According to r²SCAN, orthorhombic Y₂CoPdAl₄ (Amm2, No. 38) has a DOS(EF) of 0.61 per eV per atom.
According to HSE, monoclinic NiP₅O₁₄ (P2₁/c, No. 14) has a calculated Eg of 0.9 eV.